Calculated properties

We ran r2SCAN+rVV10 on the reaction Si-N + H2 → Si-H + H-N of one molecule with one Si-N bond in hydrogenated a-SiCN containing 21 atom % H (Si$_{46}$N$_{32}$C$_{26}$H$_{28}$ supercell) (at one Si–N bond (1.87 Å) chosen for its low-lying transition state, where the attacked Si has 3 N and 1 C neighbors and the leaving N has 3 Si, at 108° and 133° to the bond) (remark: the glass is a bond-switching model; this glass's gap and easiest reactions may be those of defects) and found that its zero-point energy correction to the pre-reaction complex energy (relative to the free gas and the empty glass) is 0.20 eV, its ZPE correction to the TS energy (relative to the gas-phase molecule and the empty glass) is 0.15 eV and its ZPE correction to ΔE$_{rxn}$ (relative to the separated gas molecule and glass) is 0.31 eV.
When the reaction As-As + H2 → As-H + H-As of one molecule with one As-As bond in As$_{2}$Se$_{3}$ glass (at one typical 2.54 Å bond, attacked As bonded to 2 Se and 1 As, leaving As bonded to 2 Se and 1 As at 86° and 96° to the bond) is calculated with r2SCAN+rVV10 (remark: a learned potential made the glass), the zero-point energy correction to the pre-reaction complex energy (relative to the free gas and the empty glass) is 0.09 eV, the ZPE correction to the TS energy (relative to the gas-phase molecule and the empty glass) is 0.05 eV and the ZPE correction to ΔE$_{rxn}$ (relative to the separated gas molecule and glass) is 0.15 eV.
We ran r2SCAN+rVV10 on the reaction Al-O + NH3 → Al-NH2 + H-O of one molecule with one Al-O bond in Al$_{3}$O$_{3}$N glass (single representative site, d(Al–O) = 1.77 Å, attacked Al coordination: 3 O + 1 N, leaving O coordination: 3 Al, ∠Al–O–Al = 112° and 114° to the breaking bond) (remark: a learned potential made the glass; other bonds change too) and found that its zero-point energy correction to the pre-reaction complex energy (relative to the free gas and the empty glass) is 0.18 eV.
When the reaction Ge-Ge + H2 → Ge-H + H-Ge of one molecule with one Ge-Ge bond in GeSe glass (attack at Ge bearing 3 Se and 1 Ge, leaving Ge bearing 2 Se and 2 Ge at 101°, 113° and 127° to the reacting bond, one 2.7 Å bond chosen for low transition-state energy) is calculated with r2SCAN+rVV10 (remark: a learned potential made the glass; other bonds change too), the zero-point energy correction to the pre-reaction complex energy (relative to the free gas and the empty glass) is 0.11 eV, the ZPE correction to the TS energy (relative to the gas-phase molecule and the empty glass) is 0.07 eV and the ZPE correction to ΔE$_{rxn}$ (relative to the separated gas molecule and glass) is 0.12 eV.
When the reaction Mg-O + NH3 → Mg-NH2 + H-O of one molecule with one Mg-O bond in MgSiO$_{3}$ glass (a 1.88-Å bond chosen so that the product is low in energy, with 4 O on the attacked Mg and 1 Si plus 2 Mg on the leaving O at 118° and 119° to the bond) is calculated with r2SCAN+rVV10 (remark: a learned potential made the glass; other bonds change too), the zero-point energy correction to the pre-reaction complex energy (relative to the free gas and the empty glass) is 0.12 eV.
We ran r2SCAN+rVV10 on the reaction La-O + H2O → La-OH + H-O of one molecule with one La-O bond in La$_{2}$Hf$_{2}$O$_{7}$ glass (a single bond of length 2.42 Å selected for low TS energy, target La bound to 6 O, departing O bound to 1 Hf plus 2 La at 104° and 131° from the bond) (remark: a learned potential made the glass; other bonds change too; the energy may include a settling of the glass) and found that its zero-point energy correction to the pre-reaction complex energy (relative to the free gas and the empty glass) is 0.11 eV.
When the reaction Si-C + CH3OH → Si-OCH3 + H-C of one molecule with one Si-C bond in H-containing amorphous SiBCN (8 at.% H, simulated as Si$_{28}$B$_{24}$N$_{54}$C$_{8}$H$_{10}$) (at a typical Si–C linkage of 1.9 Å, target Si bonded to 2 N and 2 C, leaving C to 2 B and 2 Si, with Si–C–X angles of 95°, 115° and 130°) is calculated with r2SCAN+rVV10 (remark: the glass is a bond-switching model; other bonds change too; this glass's gap and easiest reactions may be those of defects), the zero-point energy correction to the pre-reaction complex energy (relative to the free gas and the empty glass) is 0.09 eV.
We ran r2SCAN+rVV10 on the reaction Ta-O + HCl → Ta-Cl + H-O of one molecule with one Ta-O bond in Ta$_{2}$O$_{5}$ glass (one scissile bond of 1.89 Å selected for a low-lying transition state, with 5 O around the target Ta and 2 Ta around the leaving O, whose other bond is at 160° to it) (remark: a learned potential made the glass) and found that its zero-point energy correction to the pre-reaction complex energy (relative to the free gas and the empty glass) is 0.07 eV.
When the reaction Si-CH3 + HBr → Si-Br + CH4 of one molecule with one Si-CH3 bond in porous organosilicate glass (SiCOH) with two methyl groups to three Si (modelled as Si27C18O45H54) (at one 1.84 Å bond picked as typical, with the attacked Si bonded to 3 O and 1 C, and the leaving C to 3 H and 1 Si at angles of 110°, 111° and 112° to the bond) is calculated with r2SCAN+rVV10 (remark: the glass is a bond-switching model), the zero-point energy correction to the pre-reaction complex energy (relative to the free gas and the empty glass) is 0.05 eV, the ZPE correction to the TS energy (relative to the gas-phase molecule and the empty glass) is 0.10 eV and the change in zero-point energy on reaction, from the free gas and the empty glass to the reacted glass and the free by-product is 0.08 eV.
When the reaction In-O + H2 → In-H + H-O of one molecule with one In-O bond in amorphous In2O3 (at one 2.11 Å bond picked as typical, with the attacked In bonded to 5 O, and the leaving O to 4 In at angles of 99°, 117° and 126° to the bond) is calculated with r2SCAN+rVV10 (remark: a learned potential made the glass; other bonds change too), the zero-point energy correction to the pre-reaction complex energy (relative to the free gas and the empty glass) is 0.21 eV.
When the reaction Al-O + H2 → Al-H + H-O of one molecule with one Al-O bond in HfAl$_{2}$O$_{5}$ glass (one scissile bond of 1.73 Å chosen for a low-energy product, 4 O around the attacked Al, 3 Al around the leaving O at 116° and 125° to the scissile bond) is calculated with r2SCAN+rVV10 (remark: a learned potential made the glass), the zero-point energy correction to the pre-reaction complex energy (relative to the free gas and the empty glass) is 0.15 eV.
When the reaction Si-Si + CH3OH → Si-OCH3 + H-Si of one molecule with one Si-Si bond in a-Si:H with 10 at.% H (H$_{12}$Si$_{108}$ model) (at one 2.43 Å bond picked for a low product, with the attacked Si bonded to 4 Si, and the leaving Si to 4 Si at angles of 62°, 91° and 119° to the bond) is calculated with r2SCAN+rVV10 (remark: a learned potential made the glass; some cells of the glass have a lower form), the zero-point energy correction to the pre-reaction complex energy (relative to the free gas and the empty glass) is 0.07 eV and the ZPE correction to ΔE$_{rxn}$ (relative to the separated gas molecule and glass) is 0.00 eV.